Simulation summary

CsCl-type CoFe, Re-for-Co substitution, 1 of 16 replaced by r2SCAN meta-GGA → near-Fermi-level density of states (DOS, window half-width ≈ 0.4 eV) 0.475 states/eV per atom, spin polarisation near the Fermi level -37.49 %, total spin magnetic moment of the cell 74.83 μB, highest spin moment of any atom 3.120 μB
BGa2LaRu2 [No. 123] by TM → near-Fermi-level density of states (DOS, window half-width ≈ 0.4 eV) 0.356 states/eV per atom
In3N4Y [No. 221], C-for-N substitution (next to 6 In), C doping level: 12.5% by r²SCAN+rVV10 → near-Fermi-level density of states (DOS, window half-width ≈ 0.4 eV) 0.317 states/eV per atom
Al8Mo2W [No. 12], Ga-for-Al substitution (next to 8 Al, 3 Mo and 1 W), 1 of 24 replaced by r2SCAN meta-GGA → near-Fermi-level density of states (DOS, window half-width ≈ 0.4 eV) 0.172 states/eV per atom
AsBi3Sc8Te4 [No. 166], neutral Bi-on-Te antisite defect (site 2 of 2), cell size N_atoms = 32 by r²SCAN+SOC → near-Fermi-level density of states (DOS, window half-width ≈ 0.4 eV) 0.512 states/eV per atom
In3Mg5Sr2 [No. 115], neutral vacancy on the Mg sublattice (site 4 of 4), cell size N_atoms = 30 by r2SCAN meta-GGA → near-Fermi-level density of states (DOS, window half-width ≈ 0.4 eV) 0.469 states/eV per atom
CaPd6Y [No. 123], Sr-for-Ca substitution, 1 of 4 replaced by r²SCAN+SOC → near-Fermi-level density of states (DOS, window half-width ≈ 0.4 eV) 0.647 states/eV per atom
Ta2TiSiC4 [P3m1], W substituting for Ta (site 1 of 2), 1 in 8 by AM05 → near-Fermi-level density of states (DOS, window half-width ≈ 0.4 eV) 0.427 states/eV per atom
Cu2Ga3Zr2 [No. 11], neutral Cu-on-Ga antisite defect (3-fold site), cell size N_atoms = 28 by HISS → near-Fermi-level density of states (DOS, window half-width ≈ 0.4 eV) 0.372 states/eV per atom
AgPt2 [No. 11] by DFT (PBEsol) → near-Fermi-level density of states (DOS, window half-width ≈ 0.4 eV) 0.989 states/eV per atom
Ag5In3 [No. 156], Pt-for-Ag substitution (site 3 of 5), 1 of 20 replaced by r²SCAN+rVV10 → near-Fermi-level density of states (DOS, window half-width ≈ 0.4 eV) 0.327 states/eV per atom
GaInTi2 [No. 123], neutral vacancy on the In sublattice, cell size N_atoms = 32 by r2SCAN meta-GGA → near-Fermi-level density of states (DOS, window half-width ≈ 0.4 eV) 0.762 states/eV per atom